* Fe15Pd (space group No. 221), neutral Fe vacancy (site 4 of 4), 32-atom host supercell: PBEsol density of electronic states g(E) within roughly 0.4 eV on either side of the Fermi level 1.032 states/eV per atom, spin polarization near the Fermi level 9.50 %, net spin magnetic moment per cell 67.36 μB, maximum spin magnetic moment on a single atom 2.497 μB
* NbRuIr2 (space group No. 123), Co dopant on an Ir site, 1/16 substitution: HSE06 density of electronic states g(E) within roughly 0.4 eV on either side of the Fermi level 0.482 states/eV per atom
* D019 Fe3Ga, Co dopant on a Fe site, 1/18 substitution: PBEsol density of electronic states g(E) within roughly 0.4 eV on either side of the Fermi level 0.800 states/eV per atom, spin polarization near the Fermi level -10.40 %, net spin magnetic moment per cell 37.99 μB, maximum spin magnetic moment on a single atom 2.258 μB
* EuFe4Al8 (space group No. 139): HISS density of electronic states g(E) within roughly 0.4 eV on either side of the Fermi level 0.256 states/eV per atom, spin polarization near the Fermi level -16.74 %, maximum spin magnetic moment on a single atom 6.851 μB
* SnGe5C2 (space group Cm), Al substituting for C (next to 2 Ge and 2 Sn), 1 in 8: HISS density of electronic states g(E) within roughly 0.4 eV on either side of the Fermi level 0.124 states/eV per atom
* UFe2P2 (space group No. 139), Mn dopant on a Fe site, 1/10 substitution: PBEsol density of electronic states g(E) within roughly 0.4 eV on either side of the Fermi level 1.475 states/eV per atom, spin polarization near the Fermi level 7.28 %
* Pt5Se9Te (space group No. 1), Nb dopant on a Pt site (site 5 of 5), 1/10 substitution: HSE06 density of electronic states g(E) within roughly 0.4 eV on either side of the Fermi level 0.233 states/eV per atom
* Mg12PtIn3 (space group No. 123), neutral In vacancy (site 1 of 2), 32-atom host supercell: r2SCAN+D3(BJ)+SOC density of electronic states g(E) within roughly 0.4 eV on either side of the Fermi level 0.401 states/eV per atom
* MnPd6In (space group P4/mmm), Tl substituting for In, 1 in 4: PBEsol density of electronic states g(E) within roughly 0.4 eV on either side of the Fermi level 0.852 states/eV per atom, spin polarization near the Fermi level 7.99 %, net spin magnetic moment per cell 16.89 μB, maximum spin magnetic moment on a single atom 3.831 μB
* Mg2Cu5Ga4 (space group Fmmm), neutral Cu-on-Mg antisite, 33-atom cell: SOGGA density of electronic states g(E) within roughly 0.4 eV on either side of the Fermi level 0.292 states/eV per atom
* Mg5Rh4Ga2 (space group No. 2): v2-sregTM density of electronic states g(E) within roughly 0.4 eV on either side of the Fermi level 0.273 states/eV per atom
* Sr8Sb5Te (space group I-4), Bi substituting for Sb (site 1 of 2), 1 in 10: HSE06 density of electronic states g(E) within roughly 0.4 eV on either side of the Fermi level 0.470 states/eV per atom
* HfTi2C (space group Cmmm): SG4 density of electronic states g(E) within roughly 0.4 eV on either side of the Fermi level 0.861 states/eV per atom
* MgIn2 (space group No. 15): PBEsol density of electronic states g(E) within roughly 0.4 eV on either side of the Fermi level 0.397 states/eV per atom, polycrystalline shear modulus in the Voigt-Reuss-Hill approximation 15.37 GPa, VRH-averaged elastic modulus E 41.42 GPa, polycrystalline Poisson's ratio ν (Hill average) 0.347, longitudinal sound velocity vl (polycrystalline) 3.315 km/s, S-wave velocity of the polycrystalline material 1.603 km/s
* CrMo5Ge2 (space group No. 115): OFR2 density of electronic states g(E) within roughly 0.4 eV on either side of the Fermi level 0.575 states/eV per atom
* CoGa2Al6 (space group No. 157), neutral Ga vacancy, 54-atom host supercell: rev-vdW-DF2 density of electronic states g(E) within roughly 0.4 eV on either side of the Fermi level 0.347 states/eV per atom
* AlB2-type TiB2 (space group P6/mmm), Rh substituting for Ti, 1 in 8: LDA density of electronic states g(E) within roughly 0.4 eV on either side of the Fermi level 0.241 states/eV per atom
* NbMoS2Se2 (space group No. 2), neutral Mo-on-Se antisite defect (next to 2 Mo and 1 Nb), 24-atom host supercell: rVV10 (remark: doubtful: it relaxed to a cell whose proportions differ from the given one's by over 8%) density of electronic states g(E) within roughly 0.4 eV on either side of the Fermi level 0.448 states/eV per atom
* Rb2TcF6 (space group No. 164), neutral interstitial F, 27-atom host supercell: r2SCAN (remark: doubtful: the average over energy may be far from the value at the Fermi level itself, and can even change the other way) density of electronic states g(E) within roughly 0.4 eV on either side of the Fermi level 0.794 states/eV per atom
* Ta5Sb4 (space group I4/m), neutral Ta vacancy (13-fold site), 27-atom cell: PBEsol density of electronic states g(E) within roughly 0.4 eV on either side of the Fermi level 0.475 states/eV per atom
* CaPdSi (space group P21/c), Pt substituting for Pd, 1 in 8: BEEF-vdW density of electronic states g(E) within roughly 0.4 eV on either side of the Fermi level 0.377 states/eV per atom
* LaTiGe3 (space group No. 194), neutral Ge vacancy, 30-atom host supercell: HISS density of electronic states g(E) within roughly 0.4 eV on either side of the Fermi level 0.285 states/eV per atom
* HfTa2C2 (space group No. 71), neutral interstitial C, 35-atom host supercell: LDA density of electronic states g(E) within roughly 0.4 eV on either side of the Fermi level 0.326 states/eV per atom
* SrPt3Si2 (space group No. 194), neutral Sr vacancy, 36-atom host supercell: MS-PBEl (remark: doubtful) density of electronic states g(E) within roughly 0.4 eV on either side of the Fermi level 0.417 states/eV per atom